Calculated properties

Calculations on Hg4As3P5 (P1) with HSE06 yield a mean atomic volume of 24.7 Å^3/atom.

With PBEsol, we obtain for CrPt5P (P4/mmm, #123) (spin-paired calculation) an electronic DOS in a window of about ±0.4 eV centered on the Fermi energy of 1.344 states/eV per atom and an energy relative to the FM-initialized state of 902.5 meV per Cr atom.

With CHGNet 0.3.0 (machine-learned potential), we obtain for Ti5Se4 (I4/m, #87) a bulk modulus K of 78 GPa.

Calculations on CuPN2 (I-42d, #122) (uniaxial ε_[001] = -2.4%, ε_⊥ = 0) with HSE06 yield a mean distance to the closest neighbouring atom of 1.746 Å, a shortest center-to-vertex distance in the N coordination polyhedron of 1.627 Å and a maximum distance from N to its first-shell neighbors of 1.627 Å.

With r2SCAN, we obtain for Ta4W2Mo3 (P-3m1, #164) a mean atomic volume of 16.7 Å^3/atom.

With PBEsol, we obtain for TiMo5NiPt (Pmm2) an electronic DOS in a window of about ±0.2 eV centered on the Fermi energy of 1.144 states/eV per atom.

With r2SCAN, we obtain for Al2Ga2N3As (P3m1) (-3.6% uniaxial strain along [0001], other dimensions held) a mean distance to the closest neighbouring atom of 1.943 Å, a shortest center-to-vertex distance in the As coordination polyhedron of 2.262 Å and a maximum distance from As to its first-shell neighbors of 2.375 Å.

Calculations on In5GaAl2N2P6 (Cm, #8) (+1% [001] uniaxial strain) with MACE-MPA-0 (machine-learned potential) yield an E_strained − E_unstrained of 0.663 meV per atom and a stress along the uniaxial loading direction (positive for tension) of 0.990 GPa.

With HSE06, we obtain for Sc6AsN5 (P31m) (-0.5% biaxial strain in the (0001) plane) an a-axis length of 6.306 Å, a unit cell dimension c of 5.481 Å, a volumetric mass density of 3.648 g/cm^3, a mean distance to the closest neighbouring atom of 2.125 Å, a shortest center-to-vertex distance in the As coordination polyhedron of 2.564 Å and a maximum distance from As to its first-shell neighbors of 2.790 Å.

With r2SCAN, we obtain for Ba5SrLa2Sn8 (I4/mmm, #139) a volumetric mass density of 5.784 g/cm^3, a mean distance to the closest neighbouring atom of 3.279 Å, an a-axis length of 6.210 Å, a unit cell dimension c of 29.80 Å and a mean radius of the first coordination shell around the tin site of 3.746 Å.

With TASK, we obtain for CsCl-type ruthenium monoaluminide ((110) plane strained biaxially by -1.6%) an electronic DOS in a window of about ±0.2 eV centered on the Fermi energy of 0.680 states/eV per atom and an average v_F of 6.376 10⁵ m/s.

With HSE06, we obtain for Fe4CoNi15 (P4/mmm, #123) (3 GPa) a calculated bandgap of 0.00 eV.